Computed values

## a-SiO2 (4.1 OH/nm²), reaction O-[C3H9Si]* + HfCpCl3 → O-Hf(C5H5)Cl2* + [C3H9Si]Cl (HfCpCl3 = trichloro(cyclopentadienyl)hafnium) at a full inhibitor layer of (dimethylamino)trimethylsilane (bound by SiMe3(NMe2) + H* → SiC3H9* + C2H7N; 2.8 per nm²), less one molecule per cell,, simulation cell cross-section 1.45 nm²
rev-vdW-DF2//r2SCAN+rVV10 results
remark: not checked against measurements; one patch of a glass that a learned potential made; the slab has a lower form
energy of the transition state with respect to the separated reactants: 1.37 eV
barrier height measured from the adsorbed state: 2.05 eV
energy change of reaction from isolated reactants to adsorbed products: 0.31 eV
ΔEr for non-interacting reactants going to non-interacting products: -0.04 eV